Simulation summary

zinc-blende SiGe (space group F-43m), interstitial Si, an ordered alloy, net spin 0 μB at charge +2 and 1 μB at charge +1 | DD-r2SCAN (remark: it has rearranged away from the named sites; one charge is never the lowest (negative U); such values missed their lab check) | vertical photoluminescence energy for electron capture at charge +2: 0.34 eV | vertical valence-band-to-defect transition energy, initial charge +2: 0.76 eV